scalar-relativistic r2SCAN run on two-atom system of uncharged Sb and Os in free space, μ < 0 if Os is δ−, lowest-energy electronic solution found finished: electric dipole moment at an internuclear distance of 1.5 Å = -1.34 D, electric dipole moment at an internuclear distance of 1.6 Å = -0.20 D, electric dipole moment at an internuclear distance of 1.8 Å = 0.01 D, electric dipole moment at an internuclear distance of 2 Å = -0.02 D, electric dipole moment at an internuclear distance of 2.2 Å = -0.03 D
PBE0-D3(BJ) run on gaseous InMe3(NH2Me) finished: dipole moment = 4.14 D, E(HOMO) = -6.44 eV, computed E_gap (HOMO-LUMO) = 5.82 eV, zero-point vibrational energy = 452.6 kJ/mol, molar entropy under standard conditions of pressure, 298 K = 468 J/(mol K), wavenumber of the strongest IR-active mode in the harmonic approximation = 970 cm⁻¹
PBE0-D3(BJ) run on gaseous CrO2Cl2 finished: dipole moment = 0.69 D, E(HOMO) = -9.80 eV, computed E_gap (HOMO-LUMO) = 4.83 eV, zero-point vibrational energy = 27.3 kJ/mol, molar entropy under standard conditions of pressure, 298 K = 326 J/(mol K), wavenumber of the strongest IR-active mode in the harmonic approximation = 1132 cm⁻¹
scalar-relativistic r2SCAN run on two-atom system of uncharged F and V in free space, μ < 0 if V is δ−, lowest-energy electronic solution found finished: electric dipole moment at an internuclear distance of 0.125 Å = -1.02 D, electric dipole moment at an internuclear distance of 0.15 Å = -0.97 D, electric dipole moment at an internuclear distance of 0.2 Å = -1.50 D, electric dipole moment at an internuclear distance of 0.25 Å = 1.72 D, electric dipole moment at an internuclear distance of 0.3 Å = 2.14 D, electric dipole moment at an internuclear distance of 0.35 Å = 2.09 D
PBE0-D3(BJ) run on gaseous [GaCl2(OtBu)]2 finished: dipole moment = 0.02 D, E(HOMO) = -8.82 eV, computed E_gap (HOMO-LUMO) = 7.70 eV, zero-point vibrational energy = 681.6 kJ/mol, molar entropy under standard conditions of pressure, 298 K = 656 J/(mol K), wavenumber of the strongest IR-active mode in the harmonic approximation = 922 cm⁻¹
PBE0-D3(BJ) run on gaseous Ti(NMe2)3(Me-amd), Me-amd: N,N'-dimethylacetamidinato finished: dipole moment = 2.62 D, E(HOMO) = -5.40 eV, computed E_gap (HOMO-LUMO) = 5.00 eV, zero-point vibrational energy = 986.7 kJ/mol, molar entropy under standard conditions of pressure, 298 K = 682 J/(mol K), wavenumber of the strongest IR-active mode in the harmonic approximation = 2960 cm⁻¹
ωB97M-V without VV10//ωB97X-D3(BJ) run on gaseous CuCp(NCMe), name: (acetonitrile)(cyclopentadienyl)copper finished: dipole moment = 8.35 D
scalar-relativistic r2SCAN run on an isolated pair of neutral Mo and Ru atoms, lowest electronic state found, positive if the Ru end is positive finished: electric dipole moment at an internuclear distance of 0.7 Å = 0.00 D, electric dipole moment at an internuclear distance of 0.8 Å = -1.65 D, electric dipole moment at an internuclear distance of 0.9 Å = -1.70 D, electric dipole moment at an internuclear distance of 1 Å = -1.67 D, electric dipole moment at an internuclear distance of 1.1 Å = -1.39 D, electric dipole moment at an internuclear distance of 1.2 Å = -0.81 D
ωB97M-V without VV10//ωB97X-D3(BJ) run on gaseous Pd(allyl)H, name: (allyl)hydridopalladium finished: dipole moment = 2.51 D
ωB97X-D3(BJ) run on gaseous Ni(acac)Cl, acac: acetylacetonate finished: dipole moment = 6.18 D
ωB97M-V without VV10//ωB97X-D3(BJ) run on gaseous IrClBr3, name: tribromochloroiridium (remark: a ground state's spin is unsure) finished: dipole moment = 0.35 D
ωB97M-V without VV10//ωB97X-D3(BJ) run on gaseous Y(iPr-fmd)2, name: bis(N,N'-diisopropylformamidinato)yttrium finished: dipole moment = 2.31 D
ωB97M-V without VV10//ωB97X-D3(BJ) run on gaseous In(NHMe)3, name: tris(methylamido)indium finished: dipole moment = 1.33 D
ωB97M-V without VV10//ωB97X-D3(BJ) run on gaseous SnCl3(NH2), name: amidotrichlorotin finished: dipole moment = 2.42 D
ωB97M-V without VV10//ωB97X-D3(BJ) run on gaseous InH2(PH3), name: dihydrido(phosphine)indium finished: dipole moment = 3.52 D
PBE0-D3(BJ) run on gaseous Zr(iBu)4 finished: dipole moment = 0.28 D, E(HOMO) = -6.71 eV, computed E_gap (HOMO-LUMO) = 5.91 eV, zero-point vibrational energy = 1256.1 kJ/mol, molar entropy under standard conditions of pressure, 298 K = 726 J/(mol K), wavenumber of the strongest IR-active mode in the harmonic approximation = 3113 cm⁻¹